Calculated properties

SiO2(101) (α-cristobalite, 4.9 single silanols/nm²), band of the O-H stretch of weakly hydrogen-bonded OH bonded to Si (the higher in wavenumber of 2 such; one mode per cell) at the reacting site after the step O-Hf(C5H5)(OH)2* + H2O → O-Hf(OH)3* + CpH (earlier: HfCp(NMe2)3 binds at O-H and loses NMe2 as HNMe2, then H2O replaces the grafted group's NMe2 with OH, releasing HNMe2 (twice)), 1.6 nm² cell by r²SCAN+rVV10 (remark: the product may have lower forms) => average bond length for the stretching mode 0.965 Å, Cartesian force constant of the bonded pair projected onto the bond axis 48.8 eV/Å², H···O hydrogen-bond length 2.44 Å